Computed values

Compound & System & Functional & Remark & Stable charge with the Fermi level at the VBM of β-Ga2O3 [e] & Stable charge with the Fermi level at the CBM of β-Ga2O3 [e] \\
\hline
O vacancy plus H close to the interface between amorphous Al$_2$O$_3$ and β-phase Ga$_2$O$_3$($\bar{2}$01) & at a depth of 3.1 Å in amorphous Al$_2$O$_3$ from interface 1 & HISS & one site in one model; shallow levels aren't counted; the passivant doesn't stay bonded at the defect; includes a wider rearrangement of the stack; its depth differs with its charge & 3 & 1 \\